Calculated properties

Crystal	Space group	Functional	Cell volume per atom [Å^3/atom]
CuHf4C2S	P-6m2	GGA-PBEsol	15